Computed values

formula; system; theory; A_iso(¹³C) [MHz]; ¹³C anisotropic hyperfine parameter b (A∥ = a + 2b) [MHz]; N↑ − N↓ in the atom's Voronoi cell [electrons]
4H-CSi; substitutional Zn impurity at the Si site (Zn_{Si}), 4H polytype, charge 0, spin 1, on the hexagonal site of Si, about Cs symmetry, nucleus: C with 3 Si at 1.85 to 1.87 Å and 1 Zn at 2.12 Å, with the most spin; DD-PBE0 on HSE06 geometries; 17.4; 18.2; 0.399
cubic diamond (C); O–vacancy defect pair (O_{C}–Va_{C}), charge -2, spin 1, about Cs symmetry, nucleus: C with 4 C at 1.54 to 1.55 Å, 5.14 Å from the atom with the most spin, mean of 2 alike; DD-PBE0 on HSE06 geometries; 13.5; 1.75; 0.027